First-principles data

## cubic SrMgRhH6 (F-43m)
isotropic Eliashberg theory in PBEsol results
Tc (isotropic Migdal–Eliashberg): 42.0 K

## rhombohedral CaTi4N5 (R-3m)
isotropic Eliashberg theory in PBEsol results
Tc (isotropic Migdal–Eliashberg): 7.6 K

## tetragonal PdPtSi (I-4m2)
isotropic Eliashberg theory in PBEsol results
Tc (isotropic Migdal–Eliashberg): 0.0 K

## tetragonal La2YTh (P4/mmm)
isotropic Eliashberg theory in PBEsol results
Tc (isotropic Migdal–Eliashberg): 7.2 K